Calculated properties

Within r2SCAN meta-GGA, Bi on Y's site in cubic Y2O3 (Ia-3) (on the Y site with 6 O neighbours at a mean 2.28 Å, net spin 0 μB at charge 0 and 1 μB at charge -1) (remark: one charge is never the lowest (negative U); the host also self-traps holes; such energies were too low in their lab check) is found to have a photon energy of vertical emission on hole capture at charge -1, if radiative of 2.75 eV.

The reaction HCl(g) → HCl(surface, split or whole) on HCl-treated amorphous InGaZnO4 (bare before treatment, 3.4 HCl/nm² adsorbed) (1.16 nm² cell) was studied in rev-vdW-DF2//r2SCAN+rVV10 (remark: not checked against measurements; a rebuilt layer, which a real surface needn't reach; one patch of a glass that a learned potential made), where its avg. reaction energy, zero to current coverage equals -2.13 eV and its mean reaction energy between 1.7 nm⁻² and this coverage equals -2.16 eV.

Within rev-vdW-DF2, the transition state for diffusion of F into the Al-terminated RuAl(100) surface (the most weakly bound atom of an adsorbed layer of 5.6 F atoms/nm² (4 per cell), with the others left on the surface, between its most stable site up to 2.15 Å deep and that 2.15 to 4.3 Å deep) (remark: rough, as the saddle is mainly a motion of other atoms; the saddle leads to a state with another adatom moved) is found to have a frequency ν of the softer of the two F vibrations perpendicular to the diffusion path, host held fixed of 267 cm-1 and a higher of the two F vibrational frequencies perpendicular to the path (host atoms fixed) of 392 cm-1.

a 2-atom Pd cluster on bare ZrN(100) (lowest form found, unreacted with the surface) was studied in RPBE (remark: the same calculation in r2SCAN+rVV10 missed its lab check), where its Eb = [n E_adatom/slab − E_cluster/slab − (n − 1) E_slab]/n equals 0.23 eV, its reaction energy for cluster(N) → cluster(N−1) + isolated adatom, all adsorbed equals 0.46 eV and its binding energy per atom relative to free atoms (positive = bound) equals 2.59 eV.

Within rev-vdW-DF2, Pd in place of one Si atom 5.0 Å below the Ni/Si-terminated NiSi(010) surface (axes b < a < c) (remark: this method missed its lab check on pure metals) is found to have a formation energy of substitutional Pd on the Si site (referenced to the elemental solids) of 1.45 eV.

A Cd_Ga center in zincblende GaP was studied in r2SCAN with HSE06 band edges (remark: may be too deep; only probably shallow; this method missed its lab check), where its acceptor ionization energy (0/-) equals 0.19 eV and its (0/-) level's depth below the conduction band minimum equals 2.07 eV. Experimentally, GaP (F-43m) has a defect level above the valence band of 0.097 eV (for Cd, acceptor). Experimentally, GaP (zincblende, F-43m) has a defect level above the valence band of 0.097 eV (for Cd, acceptor, Ga site).

Within B3LYP-D4/C-PCM, the aqueous-phase TS2 for H3O⁺ acid hydrolysis of the Si-O bond in the SiO2 model cluster Si(OSiH3)(OH)2-OSiH3 (6 further explicit waters, etchant at 1 mol/L, associative path; at this point: H transfer) is found to have a Si(central)–O(leaving) bond length of 1.811 angstrom and an imaginary frequency magnitude of 562 cm-1.

Within ωB97M-V//r2SCAN+rVV10, adsorbed CH4 on clean InAs(110) (coverage 0.64 per nm², intact) (remark: the same calculation in r2SCAN+rVV10 missed its lab check) is found to have an adsorption energy (negative if bound) of -0.24 eV.